At the HSE06 level, the magnesium-magnesium pair (MgSi–MgSi) in α-quartz SiO2 in P3221 (energetically preferred configuration in each charge state) (remark: not checked against measurements) shows a (-1/0) acceptor level above the valence band of 2.94 eV.
At the r2SCAN+rVV10//rev-vdW-DF2 level, the decomposition of surface-bound SiH2Cl2 to surface-bound SiHCl2 and H on Si-terminated PtSi(011) (b < a < c) bearing an Si precoverage of 15.8 per nm² (simulation cell of 1.58 nm² in the surface plane) (remark: not checked against measurements; the surface itself rearranges; the layer rearranges into a higher form than its reference, and a lower one may exist; the layer rearranges into a lower form than its reference; an adsorbed state may be short-lived; the search may have missed a lower arrangement of the layer) shows a ΔE_rxn (species adsorbed separately) of -0.95 eV.
According to r²SCAN, helium in an interstitial position (He_i) in cobalt silicide CoSi in P213 (alternative low-energy configuration, He coordinated to 3 Si and 4 Co, 1.66 Å from the closest Si site of the defect-free lattice) has a lowest of the three local vibrational mode energies of He (host atoms fixed) of 67 meV, a second-lowest of the three local vibrational mode energies of He (host atoms fixed) of 84 meV and a highest of the three localised-mode energies of helium (frozen host) of 84 meV.
At the r2SCAN on HSE06 geometries level, a gold dopant on a hafnium site (AuHf) in hafnium zirconium oxide HfZrO4 in Pc (polar orthorhombic phase, Hf and Zr in alternate (001) planes, charge 0, spin 1/2, about C1 symmetry, nucleus: O with 2 Hf at 2.04 to 2.12 Å and 1 Zr at 2.16 Å, 2.52 Å from the atom with the most spin) shows an oxygen-17 quadrupole coupling constant (QCC) of 1.24 MHz and a spin density integrated over the atom's Voronoi cell of 0.061 electrons.
According to r2SCAN with HSE06 band edges, Er on Ta's site in ferroelectric LiTaO3 in R3c (in the growth that favours it most, with chemical potentials relative to the elements of -8.34 eV for Er and -8.51 eV for Ta) (remark: the guest's 4f shell is frozen; not checked against measurements) has a formation energy at the VBM for charge state +2 of 2.15 eV, a formation energy at the VBM for charge state -2 of 6.89 eV and a defect formation energy with E_F halfway between the VBM and CBM of 1.45 eV.
According to RPBE//r2SCAN+rVV10, the etch step (*N)2(*NH)SiF + HCl(g) → (*N)(*NH)SiClF + *NH (HCl breaking the Si-N back bond (to *N)) on a-Si3N4 (NH2 areal density = 4.3 nm⁻², NH areal density = 4.3 nm⁻²) (central Si with r(Si–F) = 1.61 Å and r(Si–N) = 1.70, 1.78, 1.82 Å before reaction, scissile bond 1.78 Å, A_cell = 1.16 nm²) (remark: not checked against measurements; its edge-sharing tetrahedra may be unusually reactive; one patch of a glass that a learned potential made; one site of one small amorphous model; the surface is metastable, as it has a lower form) has a ΔE (separated reactants → product) of -0.26 eV.
According to r2SCAN+rVV10, layered hexagonal (held flat) ZnS with Cd on 41.7% of the cation sites (stress-free, one quasi-random Zn28Cd20S48 cell) has an average effective coordination number of Zn of 3.5, an average bond distance of Zn to its bonded neighbors of 2.334 Å, an average effective coordination number of Cd of 4.2, an average bond distance of Cd to its bonded neighbors of 2.561 Å, an average effective coordination number of S of 3.5 and an average bond distance of S to its bonded neighbors of 2.409 Å.
At the RPBE level, Ni solute atom in the Σ9 (114)/[1-10] symmetric tilt GB of face-centred cubic Cu (1.08 nm² per solute atom) (remark: only its sign in r2SCAN was checked against measurements) shows a ΔW_sep per solute atom (Rice-Wang), solute at the most stable site of either fracture surface, negative for embrittlement of 0.06 eV.
At the RPBE on r2SCAN geometries level, an Sb atom dissolved interstitially in amorphous W36Si14N50 (optimized from starting points in the largest free-volume pockets, avg. over sites) (remark: the same calculation in r2SCAN missed its lab check; a learned potential made the glass; some hops end in hardly any well; other atoms move most in some hops; the glass settled further at some sites; single hops understate the barrier to diffusion) shows a minimum single-hop barrier of 1.92 eV and a dissolution energy at the saddle point of the lowest-barrier hop, relative to bulk Sb of 3.44 eV.
According to ωB97M-V/C-PCM//B3LYP-D4, OH⁻ attack with Si–N bond breaking at the SiF2-NH site of a SiF2NH(SiH2NH)3 ring cluster representing silicon nitride in aqueous medium (associative pathway, 3 additional explicit waters, etchant concentration 1 mol/L) (remark: this method missed its lab check) has a free energy of the product complex with respect to the isolated reactants at 25 °C of -74.5 kJ/mol.
According to r2SCAN ΔSCF on r2SCAN+rVV10 geometries, a surface Hf atom (bonded to 6 O, and to O of the adsorbate; 1.1 Å below the adsorbate-free surface's top heavy atom) beside intact adsorbed acetylacetone (enol) on hydroxylated monoclinic HfO2(001), with 7.6 bridging OH per nm² (coverage 0.95 per nm²) (remark: its lab check passed, but had no case like this; at best metastable, as a reacted form is lower; less sure for a transition metal in a compound) has a Hf 4f7/2 core-level shift with respect to the substrate line of 0.02 eV, an initial-state contribution to the Hf 4f7/2 core-level shift relative to the substrate peak of -0.13 eV and a Hf 4f7/2 final-state shift vs. the substrate line of 0.15 eV.
At the r²SCAN level, an O atom (bonded to 1 Ga and 2 Zn; to 1 Ga and 3 Zn without the defect; 2.98 Å from the defect) at interstitial H (charge +1; as a hydroxyl; nearest metals Zn at 2.4 Å, Zn at 2.6 Å, Zn at 2.8 Å, Ga at 2.9 Å and In at 3.0 Å) in amorphous phase of In-Ga-Zn-O with 1:1:2 cation stoichiometry (remark: such values missed their lab check; a learned potential made the glass; includes a lasting rearrangement of the glass) shows a ¹⁷O NMR quadrupolar coupling parameter C_Q of 5.44 MHz and an asymmetry η_Q of the quadrupole coupling tensor of 0.39.
According to r²SCAN, a Zn atom (bonded to 4 O at 1.93 to 2.14 Å) in a-InZnO (In:Zn = 1:3) (pristine structure from quench run 7) (remark: such values missed their lab check; a learned potential made the glass) has an electric quadrupole interaction constant C_Q(⁶⁷Zn) of 20.4 MHz and an asymmetry η_Q of the quadrupole coupling tensor of 0.76.
According to r²SCAN, Rh segregant at the coincidence interface between Cu(111) and β-Si3N4(0001) (Γ = 1/0.50 atoms/nm², 9:1 interface supercell, twisted by 0°, Si3N4 lattice strained -0.3% and -0.3%) (remark: this method missed its lab check; an idealized interface, with no sites tried inside the Si3N4; the conductor would break within itself first; the fracture surfaces are metastable; includes a transfer of charge that parted faces wouldn't have) has a free-surface minus interface segregation energy per solute atom (Rice-Wang, negative = embrittling), with the solute on the Si3N4 fracture surface of 1.02 eV and a ΔW_sep/A, solute on the Si3N4 fracture surface of 0.33 J/m^2.
At the HSE06+D3(BJ) level, S at the O site near the interface of a-SiO2 on ML MoS2 (7.0 Å into the amorphous SiO2 from interface 2, at a site bonded to 2 Si, Fermi level at the VBM of monolayer MoS2, against orthorhombic S8 and O2 molecules) (remark: one site in one model; not checked against measurements) shows a defect formation energy in charge state 0 of 3.30 eV.
According to RPBE//rev-vdW-DF2, HCOOH* dissociation to COOH* and H* on the Rh(211) surface at a Cp precoverage of 1.7 nm⁻² (simulation cell of 1.78 nm² in the surface plane) (remark: the barrier may be too high, as the path starts above the reactants' lowest state; the layer rearranges into a higher form than its reference, and a lower one may exist; the search may have missed a lower arrangement of the layer; the saddle is mainly another motion than the bond's breaking; the clean surface's cell may differ in width) has a transition-state destabilisation relative to the clean surface, both energies referenced to the gas (positive = less stable) of 0.69 eV.
At the PBEsol level, P42/nmc HfO2 containing 3.12 cation% Al, 3.12 cation% Y and compensating vacancies on 1.56% of O sites (stress-free, Hf30AlYO63 SQS supercell, one configuration) (remark: the same calculation in r2SCAN+rVV10 missed its lab check; the tetragonal cell is distorted, and is tetragonal only on average) shows an energy relative to the polar o-phase (Pca2_1) of 25.0 meV per formula unit.
At the PBEsol on r2SCAN geometries level, vacancy-mediated titanium diffusion in intermetallic Ni2Al3 in P-3m1 (substituting for Al, as a complex with a vacant Al site) (remark: the same calculation in r2SCAN missed its lab check; an upper bound) shows an activation energy of diffusion at a fixed vacancy concentration of 0.53 eV.
According to optB88-vdW//rev-vdW-DF2, the reaction Al(CH3CH(CH2)CH3)3* → Al(CH3CH(CH2)CH3)2* + CH3CH(CH2)CH3* on Al-terminated RuAl(100) precovered with 1.2 dmbd per nm² (1.61 nm² cell, dmbd: 2,3-dimethylbutadiene) (remark: the same calculation in rev-vdW-DF2 missed its lab check on clean surfaces' barriers) has a reaction barrier measured from the adsorbed reactant of 1.22 eV.
At the RPBE//r2SCAN+rVV10 level, the reaction OH(surface) + HBr(g) → Br(surface) + H2O(g) on hydroxylated SnO2(rutile)(110), 4.7 nm⁻² terminal / 4.7 nm⁻² bridging OH, with 4.7 nm⁻² OH → Br (lateral cell area of 1.29 nm²) (remark: not checked against measurements; sensitive to the slab's thickness) shows a cumulative average reaction energy up to this coverage, starting from zero of -0.15 eV and an average reaction energy from 2.3 per nm² to this coverage of 0.02 eV.
At the PBEsol (partly with r2SCAN force constants) + T-matrix and Boltzmann transport level, iron in an interstitial position (Fe_i) in alpha-Al2O3 (charge state +3, 1 unpaired electron, free-carrier scattering neglected, defect concentration 1 × 10²⁰ cm⁻³) (remark: the same calculation in r2SCAN missed its lab check on dopants that give free carriers; the defect's scattering is probably a little low; leaves out scattering by the defect's spin or reorientation; sensitive to a small gap between the defect's levels) shows a ⟨τ_ph-def⁻¹⟩ at 2 THz (IFC perturbation only) of 2.8 ns⁻¹, a ⟨τ_ph-def⁻¹⟩ at 3 THz (IFC perturbation only) of 15 ns⁻¹, a ⟨τ_ph-def⁻¹⟩ at 4 THz (IFC perturbation only) of 46 ns⁻¹, a ⟨τ_ph-def⁻¹⟩ at 6 THz (IFC perturbation only) of 220 ns⁻¹, a ⟨τ_ph-def⁻¹⟩ at 8 THz (IFC perturbation only) of 220 ns⁻¹ and a ⟨τ_ph-def⁻¹⟩ at 12 THz (IFC perturbation only) of 240 ns⁻¹.
At the r²SCAN level, an O atom (bonded to 3 In and 1 Ga; 3.10 Å from the defect) at an O vacancy (charge +2; the missing O was bonded to 2 Ga; nearest metals Ga at 2.2 Å, Ga at 2.7 Å, Ga at 2.9 Å, In at 3.4 Å and In at 3.5 Å) in a-InGaO (In:Ga = 1:2) (remark: such values missed their lab check; a learned potential made the glass) shows a ¹⁷O NMR quadrupolar coupling parameter C_Q of -1.86 MHz and an asymmetry η_Q of the quadrupole coupling tensor of 0.65.
At the LAK on r2SCAN geometries level, InGaZnO4 (R3m) with Br on 2.78% of the O sites (1.4×10²¹ cm⁻³) (crystal with Ga and Zn in separate layers, periodic array of neutral dopants, site beside 1 Ga and 3 Zn, at the undoped r2SCAN lattice, site symmetry m, no spin-orbit coupling) (remark: not checked against measurements) shows an E_F − E_CBM of the pure host at equal electron concentration with a homogeneous compensating background charge of 1.312 eV.
At the r²SCAN level, phosphorus in an interstitial position (P_i) in titanium silicide TiSi2 in Fddd (other low-energy position, P in place of a host Si pushed off-site, P neighbors Ti ×5 and Si ×8, P offset 0.04 Å from the nearest regular Si lattice site) shows a lowest of the three local vibrational mode energies of P (host atoms fixed) of 28 meV, a second-lowest of the three local vibrational mode energies of P (host atoms fixed) of 31 meV and a highest of the three localised-mode energies of phosphorus (frozen host) of 39 meV.
At the HSE06 on r2SCAN geometries level, an O atom (neighbours Ga at 1.83 Å (which has 4 O), Ga at 1.86 Å (4 O), Zn at 2.09 Å (3 O); 3.44 Å from the defect) at an O vacancy holding one H (charge 0; as H on metal; the missing O was bonded to 1 Ga and 3 Zn; nearest metals Zn at 1.8 Å, Ga at 1.9 Å, Zn at 1.9 Å, Zn at 2.0 Å and Zn at 3.7 Å) in a-GaZnO (Ga:Zn = 1:1) (remark: a learned potential made the glass; it may ionize in a larger cell; this form is never the stable one in HSE06) shows a N_s↑ − N_s↓ in the atom's PAW sphere of 0.010 electrons and an α minus β p-electron population in the atom's PAW sphere of 0.034 electrons.
At the RPBE level, a Ge dangling bond (backed by two Ge and one O) near the interface of SiO2 on Ge(001) (0.6 Å into the Ge from interface 1, total charge 0, reaction: Ge• + HCl → Ge-Cl + H) (remark: one path at one site in one model; the released atom ends up bonded, not free; an end point may not be fully relaxed; may include a change elsewhere in the stack; the path dips below its start; not checked against measurements) shows an E_FS − E_IS of 0.53 eV.
At the PBEsol on HSE06 geometries level, an iron dopant on a boron site (FeB) in zinc-blende BN (charge -1, spin 2, about D2d symmetry, nucleus: N with 3 B at 1.50 to 1.51 Å and 1 Fe at 1.84 Å, 1.84 Å from the atom with the most spin, mean of 4 alike) (remark: not a gapped ground state in this method) shows an isotropic ¹⁴N hfcc of -0.08 MHz, a dipolar hyperfine coupling T of ¹⁴N (A∥ = A_iso + 2T) of 1.38 MHz, a ¹⁴N quadrupole coupling constant e²qQ/h of -1.95 MHz and a spin density integrated over the atom's Voronoi cell of 0.121 electrons.
According to HSE06 (relaxed in HSE06), the N-for-O substitution in amorphous In-Zn oxide with 1 In to every 5 Zn (on a host O site, original nearest neighbours Zn (2.08 Å), Zn (2.08 Å), In (2.20 Å) and In (2.31 Å)) (remark: a learned potential made the glass; not checked against measurements, and a related check on crystals missed; the RPA puts such levels lower in energy; one site in one model; includes a lasting rearrangement of the glass) has a (-1/+1) transition level below the conduction band of 0.63 eV.
According to HSE06 on r2SCAN geometries, an O atom (bonded to 2 In and 1 Ga; 3.55 Å from the defect) at an O vacancy holding one H (charge +1; as H on metal; the missing O was bonded to 2 In and 2 Ga; nearest metals Ga at 1.9 Å, Ga at 2.2 Å, In at 2.4 Å, In at 2.4 Å and Zn at 3.5 Å) in amorphous phase of In-Ga-Zn-O with 2:3:1 cation stoichiometry (remark: such values missed their lab check; a learned potential made the glass) has a ¹⁷O NMR quadrupolar coupling parameter C_Q of 4.75 MHz.
According to optB86b-vdW on r2SCAN geometries, a tungsten dopant on a tantalum site (WTa) in tantalum nitride TaN in P-62m (lowest-energy inequivalent site) (remark: not checked against measurements; may not be converged with the cell's size) has a solution energy of W relative to bulk W and bulk Ta of 1.83 eV.
According to HISS, a near-interface carbon interstitial in SiO2/4H-SiC(1-100) (0.9 Å into the 4H-SiC from interface 1, bonded to 3 C at charge +2, bonded to 3 C + 1 Si at charge -2) (remark: one site in one model; shallow levels aren't counted; includes a wider rearrangement of the stack; the defect moves or rebonds away from this site) has a stable charge state q at E_F = E_V (4H-SiC) of 2 e and a q at E_F = E_CBM (4H-SiC) of -1 e.
According to r²SCAN, interstitial O in wurtzite GaN in P63mc (charge -2, C3v symmetry, atom: the defect's O, with 3 Ga and 1 N as neighbours) has an on-site force constant along the stiffest axis (all other atoms fixed) of 22.1 eV/Å², a self-force constant along the middle principal axis with the rest of the lattice frozen of 21.4 eV/Å² and an on-site IFC (softest axis, other atoms fixed) of 14.0 eV/Å².